- (-111)-oriented monoclinic ZrO2 after surface hydroxylation (4.5 × 10¹⁴ OH/cm² in bridging sites), surface Zr atom (bonded to 6 O, and to N of the adsorbate; 1.5 Å below the adsorbate-free surface's top heavy atom) beside the adsorbed product of the step O-Zr(NMe2)3* + H2O → O-Zr(NMe2)2(OH)* + HNMe2 (earlier: Zr(NMe2)4 binds at O-H and loses NMe2 as HNMe2), coverage 0.75 per nm²: r²SCAN ΔSCF on r²SCAN+rVV10 geometries (remark: its lab check passed, but had no case like this; its calibration, in a metal, may not carry over; the product may have lower forms; less sure for a transition metal in a compound) Zr 3d5/2 core-electron binding energy (CEBE) from the adsorbate-free substrate's vacuum level on a scale anchored to one measured line 186.02 eV